When GaMoO3 [C2/m] is calculated with r2SCAN+U, the net magnetization is 0.0 Bohr magnetons per atom.
When Sr12PbBi5PtSc5O36(210) [P1] is calculated with r2SCAN meta-GGA (remark: may be polar), the surface energy γ is 1.2 J/m².
We ran r2SCAN+rVV10 on ScZrP2 [P4/nmm] and found that its enthalpy of formation is -1.6 eV atom⁻¹.
We ran r2SCAN meta-GGA on Ni8Zn2Si14H [Imm2] (non-spin-polarized) and found that its ρ_calc is 5.22 g/cc, its cohesive energy per atom is 4.62 eV atom⁻¹ and its total DOS at the Fermi energy is 0.173 per eV per atom.